Simulation summary

HCO on Me-amd-precovered Ru(0001) (3.1 Me-amd/nm²), 1.59 nm² cell, Me-amd: N,N'-dimethylacetamidinate by RPBE//rev-vdW-DF2 (remark: the same calculation in rev-vdW-DF2 missed its lab check on clean surfaces; an adsorbed state may be short-lived; the clean surface's cell may differ in width) → change in adsorption energy from the clean surface (positive if weaker) 0.82 eV
MoCp2Cl2 adsorbed on Mo(110) precovered with 9.1 CO per nm², 1.75 nm² cell by optB88-vdW//rev-vdW-DF2 (remark: the same calculation in rev-vdW-DF2 missed its lab check on clean surfaces; an adsorbed state may be short-lived; it may split as it lands; it binds differently on the clean surface) → change in adsorption energy from the clean surface (positive if weaker) 0.85 eV